formula & symmetry & system & functional & remark & result \\
\hline
MgPd2Ga & P4/mmm & neutral Mg-on-Pd antisite, 32-atom cell, from the pure elements & DFT-HSE06 & doubtful: it includes the strain energy of another functional's geometry & formation enthalpy 1.56 eV \\
Ta$_2$CrSe$_4$Te$_2$ & P3m1, trigonal & Cl dopant on a Se site (site 4 of 4), Cl doping level: 25% & DFT-PBEsol & not the ground state; doubtful & DOS near E$_F$ (about ±0.4 eV) 0.436 states/eV per atom \\